Relaxed structures from a DFT study of the ligand transfer F* + Ti(NMe2)4 → NMe2* + TiF(NMe2)3, which hands NMe2 to a top Hf atom (originally bonded to 6 F) on HfF4(100)

They can include metastable forms and reference structures, such as a clean host or a free molecule. Learned potentials proposed many of the starting structures, and made any amorphous part.

A slab (C8F128H24Hf32N4Ti), relaxed in r2SCAN+rVV10 with the first 54 atoms held:
197
Lattice="12.5099 0 0 -3.1301 12.1119 0 0 0 32.5" pbc="T T F"
F 6.862 3.337 6
F -0.847 4.198 6.009
F -0.958 9.393 6
F 3.844 10.254 6.009
F 12.185 1.041 6.611
F 3.534 3.062 6.595
F 4.365 7.097 6.611
F 8.224 9.118 6.595
F 9.27 5.714 6.898
F 1.45 11.769 6.898
F 7.005 0.626 7.086
F -0.815 6.682 7.086
F 9.272 3.13 7.294
F 1.452 9.186 7.294
Hf 7.364 2.529 7.61
Hf 10.753 4.718 7.566
Hf -0.456 8.585 7.61
Hf 2.933 10.774 7.566
F 1.586 2.205 8.095
F 6.276 8.261 8.095
F 4.196 5.037 8.199
F 8.885 11.093 8.199
F 5.468 2.561 8.308
F 10.158 8.617 8.308
F 11.482 2.902 8.389
F 3.661 8.958 8.389
Hf -0.117 1.059 8.47
Hf 3.429 3.119 8.461
Hf 4.573 7.115 8.47
Hf 8.118 9.175 8.461
F 7.421 4.031 8.985
F -0.319 5.206 9.028
F -0.399 10.087 8.985
F 4.371 11.262 9.028
F 1.973 4.347 9.243
F 6.662 10.404 9.243
F 10.512 0.708 9.254
F 3.602 1.217 9.28
F 8.157 1.512 9.276
F 6.129 6.044 9.302
F 2.691 6.764 9.254
F 8.292 7.274 9.28
F 0.337 7.568 9.277
F -1.691 12.1 9.302
F 9.638 5.04 9.384
F 1.818 11.096 9.384
F 0.243 1.979 10.409
F 4.248 3.604 10.396
Hf 7.881 5.522 10.368
Hf 1.084 5.927 10.354
F 4.932 8.034 10.41
F 8.938 9.661 10.396
Hf 0.06 11.578 10.368
Hf 5.774 11.983 10.354
F 7.155 0.313 11.412
F 6.279 4.601 11.412
F 2.775 5.4 11.424
F -0.658 6.365 11.422
F 5.297 10.26 11.448
F -1.528 10.656 11.408
F 7.467 11.457 11.417
F 4.666 0.381 11.51
F 2.291 0.929 11.515
F 9.438 1.51 11.523
F 8.648 3.908 11.456
F 0.611 4.203 11.46
F 9.352 6.457 11.497
F 6.976 6.977 11.515
F 1.62 7.567 11.517
F 0.848 9.966 11.461
F 0.004 0.39 12.338
Hf 0.914 2.27 12.335
Hf 4.386 4.426 12.315
Hf 5.608 8.328 12.335
Hf 9.079 10.485 12.308
F 2.782 3.087 12.377
F 4.689 6.444 12.353
F 7.479 9.138 12.355
F 5.168 2.567 12.741
F 11.428 2.573 12.718
F 3.605 8.62 12.718
F 9.864 8.63 12.726
F 10.331 4.754 13.029
Hf 5.971 0.708 13.119
F 7.552 2.071 13.106
Hf 9.429 2.874 13.123
Hf 10.638 6.77 13.113
F -0.26 8.109 13.114
Hf 1.612 8.925 13.119
F 2.533 10.805 13.08
F 5.69 4.755 13.92
F 5.597 9.675 13.922
F -2.11 10.818 13.911
F 4.501 11.851 13.931
F 4.034 0.528 13.988
F 9.756 1.002 14.04
F 1.611 1.216 14.025
F 0.894 3.613 13.952
F 8.078 4.189 14.01
F 3.17 4.9 14.002
F -0.256 5.762 13.97
F 8.723 6.566 13.996
F 1.906 7.019 14.02
F 6.321 7.272 14.015
F 0.276 10.246 14
F 7.879 10.957 13.97
F 10.17 3.255 15.03
F -1.759 7.526 15.042
F 2.352 9.24 15.04
F 6.096 1.411 15.07
Hf 1.409 5.276 15.066
Hf 7.145 5.681 15.097
Hf 6.149 11.326 15.081
Hf -0.649 11.742 15.085
F 2.303 3.669 16.084
F 5.4 6.044 16.125
F 0.47 6.84 16.135
F 6.971 9.694 16.05
F 4.518 10.497 16.124
F 8.358 0.784 16.182
F 6.701 3.871 16.179
F -0.143 4.402 16.225
F 8.868 5.192 16.225
F -1.046 9.965 16.176
F 1.125 11.263 16.185
F -2.411 12.029 16.159
F 2.844 1.159 16.377
F 7.556 7.24 16.386
F 7.513 12.062 16.429
F 2.704 6.028 16.513
Hf 6.905 1.981 16.995
Hf 10.448 4.095 16.988
Hf -0.953 8.07 16.973
F 3.7 8.322 17.044
Hf 2.663 10.142 16.962
F 11.256 2.208 17.081
F 9.576 8.519 17.14
F 4.878 2.297 17.159
F 8.743 2.941 17.327
F 10.867 6.132 17.317
F 0.978 8.946 17.259
F 6.245 0.027 17.393
Hf 12.108 0.464 17.847
Hf 2.954 2.753 17.802
F 1.007 2.005 17.865
Hf 4.198 6.51 17.858
Hf 7.561 8.731 17.867
F 4.266 4.464 18.012
F 8.553 10.558 18.138
F 6.016 7.204 18.338
F 6.093 9.76 18.544
H 1.653 6.511 18.797
F 2.748 10.002 18.846
F 6.831 2.157 18.874
F 2.052 4.005 18.948
F 10.637 4.057 18.861
F -0.899 8.182 18.859
F -1.961 11.942 18.992
F 3.271 1.403 19.179
F 11.093 0.828 19.403
F 8.288 8.013 19.463
C 2.082 6.899 19.731
N 3.541 6.965 19.659
H 1.656 7.892 19.901
H -2.056 9.821 20.36
H 1.753 6.213 20.519
H 2.576 11.652 20.53
H 4.949 1.128 20.647
Ti 2.092 0.328 20.801
H 0.639 3.517 20.819
H 5.221 7.561 20.753
C 4.138 7.515 20.857
H 8.785 10.092 20.88
H -0.114 1.928 21.014
H 3.765 8.53 21.036
C 5.029 0.158 21.13
C 9.831 10.108 21.209
N 0.602 11.624 21.278
H 1.455 9.708 21.382
C 0.601 2.627 21.457
H 3.021 3.809 21.482
N 1.917 2.021 21.593
H 3.894 6.9 21.732
N -2.322 11.415 21.727
C 0.754 10.343 21.94
H 9.945 9.332 21.978
H -0.198 9.822 22.018
H 5.493 0.303 22.115
C 2.901 2.928 22.131
H 3.868 2.435 22.231
H 0.203 2.92 22.438
H 8.3 11.859 22.554
C 9.356 11.787 22.85
H 1.162 10.471 22.953
H 2.598 3.289 23.123
H 0.293 0.631 23.263
H 9.424 11.031 23.643

A slab (C8F128H24Hf32N4Ti), relaxed in r2SCAN+rVV10 with the first 54 atoms held:
197
Lattice="12.5099 0 0 -3.1301 12.1119 0 0 0 32.5" pbc="T T F"
F 6.862 3.337 6
F -0.847 4.198 6.009
F -0.958 9.393 6
F 3.844 10.254 6.009
F 12.185 1.041 6.611
F 3.534 3.062 6.595
F 4.365 7.097 6.611
F 8.224 9.118 6.595
F 9.27 5.714 6.898
F 1.45 11.769 6.898
F 7.005 0.626 7.086
F -0.815 6.682 7.086
F 9.272 3.13 7.294
F 1.452 9.186 7.294
Hf 7.364 2.529 7.61
Hf 10.753 4.718 7.566
Hf -0.456 8.585 7.61
Hf 2.933 10.774 7.566
F 1.586 2.205 8.095
F 6.276 8.261 8.095
F 4.196 5.037 8.199
F 8.885 11.093 8.199
F 5.468 2.561 8.308
F 10.158 8.617 8.308
F 11.482 2.902 8.389
F 3.661 8.958 8.389
Hf -0.117 1.059 8.47
Hf 3.429 3.119 8.461
Hf 4.573 7.115 8.47
Hf 8.118 9.175 8.461
F 7.421 4.031 8.985
F -0.319 5.206 9.028
F -0.399 10.087 8.985
F 4.371 11.262 9.028
F 1.973 4.347 9.243
F 6.662 10.404 9.243
F 10.512 0.708 9.254
F 3.602 1.217 9.28
F 8.157 1.512 9.276
F 6.129 6.044 9.302
F 2.691 6.764 9.254
F 8.292 7.274 9.28
F 0.337 7.568 9.277
F -1.691 12.1 9.302
F 9.638 5.04 9.384
F 1.818 11.096 9.384
F 0.243 1.979 10.409
F 4.248 3.604 10.396
Hf 7.881 5.522 10.368
Hf 1.084 5.927 10.354
F 4.932 8.034 10.41
F 8.938 9.661 10.396
Hf 0.06 11.578 10.368
Hf 5.774 11.983 10.354
F 7.157 0.318 11.41
F 0.606 4.2 11.445
F 6.29 4.599 11.407
F 2.773 5.397 11.422
F -0.659 6.365 11.42
F 0.835 9.963 11.449
F -1.538 10.655 11.412
F 7.465 11.457 11.428
F 4.662 0.396 11.498
F 2.286 0.921 11.518
F 9.436 1.512 11.517
F 8.666 3.907 11.458
F 9.356 6.437 11.512
F 6.981 6.984 11.512
F 1.626 7.568 11.515
F 5.301 10.261 11.466
Hf 0.918 2.277 12.335
Hf 4.39 4.427 12.311
F 4.69 6.445 12.334
Hf 5.607 8.322 12.336
Hf 9.077 10.481 12.312
F 0.001 0.387 12.354
F 2.79 3.081 12.364
F 7.473 9.141 12.369
F 5.176 2.57 12.727
F 11.426 2.563 12.719
F 3.612 8.633 12.724
F 9.86 8.624 12.735
F 2.509 10.812 13.045
Hf 5.956 0.713 13.109
F 7.559 2.06 13.124
Hf 9.431 2.874 13.118
F 10.361 4.745 13.066
Hf 10.656 6.763 13.125
F -0.266 8.122 13.1
Hf 1.608 8.925 13.113
F 0.906 3.635 13.919
F 5.709 4.755 13.908
F -2.129 10.812 13.92
F 4.475 11.814 13.914
F 4.016 0.523 13.98
F 9.745 0.971 14.012
F 1.619 1.224 14.026
F 8.109 4.202 13.997
F 3.196 4.904 13.98
F -0.21 5.801 13.968
F 8.742 6.579 14.005
F 1.932 7.044 14.029
F 6.304 7.258 14.014
F 5.607 9.651 13.968
F 0.247 10.251 13.985
F 7.866 10.936 14.012
F 6.067 1.402 15.046
F 10.183 3.192 15.045
F 2.311 9.296 15.018
Hf 1.468 5.273 15.094
Hf 7.154 5.682 15.104
F -1.727 7.518 15.068
Hf 6.103 11.338 15.055
Hf -0.662 11.738 15.075
F 2.288 3.623 16.041
F 8.303 0.794 16.119
F 6.794 3.853 16.14
F -0.163 4.446 16.141
F -2.452 12.095 16.1
F 8.913 5.206 16.221
F 5.445 5.939 16.196
F 0.529 6.851 16.181
F 6.964 9.775 16.179
F -1.109 9.961 16.189
F 4.528 10.491 16.175
F 1.075 11.253 16.19
F 7.539 7.254 16.345
F 2.833 1.151 16.413
F 10.554 0.02 16.462
F 2.796 6.001 16.484
Hf 6.875 1.995 16.99
F 11.568 2.264 17.048
Hf 10.481 4.099 16.953
Hf -0.922 8.055 16.983
F 3.498 8.29 16.978
Hf 2.638 10.134 16.967
F 4.882 2.428 17.097
F 9.564 8.403 17.167
F 8.828 2.883 17.301
F 0.921 8.993 17.323
F 6.198 0.059 17.353
F 10.912 6.108 17.371
Hf 12.042 0.456 17.792
Hf 7.635 8.773 17.845
Hf 2.894 2.669 17.865
Hf 4.254 6.536 17.931
F 5.711 8.031 17.91
F 8.932 10.566 18.032
F 3.871 4.472 18.131
F 1.304 1.131 18.379
F 1.406 3.678 18.528
F 10.732 3.94 18.81
H 1.371 6.086 18.83
F 2.79 10.07 18.845
F 6.874 2.188 18.863
F -1.014 8.236 18.868
F 5.837 5.873 19.102
F 8.019 7.317 19.123
F 6.814 9.919 19.127
F 11.11 0.716 19.404
F 3.616 1.94 19.454
N 3.155 6.978 19.52
C 1.756 6.627 19.698
H 1.149 7.525 19.853
H 4.23 4.727 20.48
H 4.706 8.042 20.484
H 9.496 3.232 20.609
H 10.788 5.238 20.641
H 1.626 5.966 20.566
Ti 7.087 6.12 20.734
H 9.998 6.809 20.692
C 3.673 7.724 20.655
H 3.077 8.626 20.826
N 8.704 5.155 20.913
H 8.892 8.561 20.887
H 7.798 3.263 21.092
C 9.987 5.808 21.12
C 8.765 3.739 21.245
H 4.741 3.314 21.415
C 4.623 4.405 21.44
H 7.736 9.734 21.529
H 3.651 7.107 21.562
N 5.878 5.06 21.732
C 8.189 8.749 21.696
N 7.164 7.72 21.781
H 3.877 4.638 22.213
H 10.22 5.886 22.192
H 9.074 3.593 22.29
H 8.766 8.797 22.629
H 5.771 9.001 22.705
C 6.268 8.038 22.88
H 5.503 7.275 22.995
C 6.345 4.726 23.069
H 6.469 3.642 23.183
H 7.303 5.204 23.285
H 5.622 5.061 23.825
H 6.822 8.126 23.826

A slab (C2F127H6Hf32N), relaxed in r2SCAN+rVV10 with the first 54 atoms held:
168
Lattice="12.5099 0 0 -3.1301 12.1119 0 0 0 32.5" pbc="T T F"
F 6.862 3.337 6
F -0.847 4.198 6.009
F -0.958 9.393 6
F 3.844 10.254 6.009
F 12.185 1.041 6.611
F 3.534 3.062 6.595
F 4.365 7.097 6.611
F 8.224 9.118 6.595
F 9.27 5.714 6.898
F 1.45 11.769 6.898
F 7.005 0.626 7.086
F -0.815 6.682 7.086
F 9.272 3.13 7.294
F 1.452 9.186 7.294
Hf 7.364 2.529 7.61
Hf 10.753 4.718 7.566
Hf -0.456 8.585 7.61
Hf 2.933 10.774 7.566
F 1.586 2.205 8.095
F 6.276 8.261 8.095
F 4.196 5.037 8.199
F 8.885 11.093 8.199
F 5.468 2.561 8.308
F 10.158 8.617 8.308
F 11.482 2.902 8.389
F 3.661 8.958 8.389
Hf -0.117 1.059 8.47
Hf 3.429 3.119 8.461
Hf 4.573 7.115 8.47
Hf 8.118 9.175 8.461
F 7.421 4.031 8.985
F -0.319 5.206 9.028
F -0.399 10.087 8.985
F 4.371 11.262 9.028
F 1.973 4.347 9.243
F 6.662 10.404 9.243
F 10.512 0.708 9.254
F 3.602 1.217 9.28
F 8.157 1.512 9.276
F 6.129 6.044 9.302
F 2.691 6.764 9.254
F 8.292 7.274 9.28
F 0.337 7.568 9.277
F -1.691 12.1 9.302
F 9.638 5.04 9.384
F 1.818 11.096 9.384
F 0.243 1.979 10.409
F 4.248 3.604 10.396
Hf 7.881 5.522 10.368
Hf 1.084 5.927 10.354
F 4.932 8.034 10.41
F 8.938 9.661 10.396
Hf 0.06 11.578 10.368
Hf 5.774 11.983 10.354
F 7.153 0.317 11.407
F 6.285 4.601 11.414
F 2.778 5.398 11.417
F -0.664 6.362 11.411
F -1.533 10.655 11.411
F 7.47 11.458 11.415
F 4.665 0.394 11.5
F 2.289 0.923 11.521
F 9.432 1.51 11.523
F 8.658 3.91 11.461
F 0.611 4.202 11.453
F 9.353 6.447 11.504
F 6.978 6.98 11.518
F 1.621 7.567 11.518
F 0.841 9.971 11.466
F 5.3 10.262 11.457
F 0.005 0.389 12.345
Hf 0.915 2.272 12.335
Hf 4.386 4.428 12.313
F 4.689 6.447 12.344
Hf 5.606 8.326 12.334
Hf 9.077 10.483 12.309
F 2.785 3.083 12.37
F 7.474 9.141 12.365
F 5.17 2.572 12.74
F 11.424 2.57 12.711
F 3.606 8.633 12.711
F 9.859 8.628 12.729
Hf 5.961 0.71 13.109
F 7.553 2.067 13.12
Hf 9.431 2.873 13.127
F 10.342 4.752 13.061
Hf 10.651 6.768 13.112
F -0.266 8.121 13.088
Hf 1.61 8.923 13.125
F 2.508 10.812 13.073
F 0.895 3.616 13.935
F 5.695 4.767 13.925
F -0.222 5.783 13.946
F 5.597 9.659 13.944
F -2.116 10.817 13.922
F 4.491 11.826 13.903
F 4.003 0.52 13.975
F 9.748 0.99 14.025
F 1.601 1.222 14.041
F 8.094 4.201 14.005
F 3.178 4.909 13.977
F 8.725 6.579 13.998
F 1.915 7.04 14.029
F 6.297 7.267 14.029
F 0.263 10.229 14.029
F 7.873 10.968 13.971
F 6.062 1.391 15.048
F 10.185 3.214 15.047
F -1.737 7.524 15.037
F 2.367 9.268 15.035
Hf 1.434 5.264 15.079
Hf 7.154 5.689 15.095
Hf 6.123 11.328 15.061
Hf -0.662 11.744 15.086
F 8.304 0.78 16.127
F 2.315 3.658 16.055
F 6.76 3.875 16.15
F 7.03 9.761 16.067
F 4.532 10.497 16.149
F -0.165 4.435 16.166
F 8.887 5.209 16.222
F 5.439 5.982 16.217
F 0.488 6.837 16.15
F -1.07 9.991 16.209
F 1.105 11.277 16.187
F -2.444 12.065 16.157
F 10.577 0.046 16.441
F 2.822 1.158 16.428
F 7.55 7.263 16.368
F 2.746 6.054 16.465
Hf 6.879 1.998 16.979
Hf 10.458 4.117 16.982
Hf -0.936 8.07 16.969
F 3.68 8.334 17.05
Hf 2.657 10.161 16.966
F 11.523 2.295 17.129
F 4.87 2.43 17.077
F 9.576 8.497 17.11
F 0.977 8.962 17.247
F 8.805 2.886 17.267
F 10.876 6.133 17.329
F 6.208 0.058 17.376
Hf 12.011 0.46 17.823
Hf 2.913 2.682 17.875
Hf 4.192 6.531 17.877
Hf 7.603 8.741 17.87
F 4.002 4.5 18.166
F 8.774 10.585 18.152
F 6.003 7.347 18.306
F 1.261 1.244 18.371
F 1.521 3.819 18.542
F 6.272 9.933 18.551
F 6.855 2.207 18.841
H 1.854 6.305 18.797
F -0.905 8.193 18.846
F 2.742 10.036 18.841
F 10.564 4.046 18.851
F 11.067 0.757 19.415
F 3.637 1.955 19.453
F 8.328 8.046 19.464
C 2.208 6.77 19.737
N 3.641 7.044 19.683
H 1.632 7.69 19.876
H 1.96 6.047 20.52
H 5.234 7.876 20.74
C 4.166 7.697 20.861
H 3.667 8.659 21.015
H 4.012 7.081 21.753
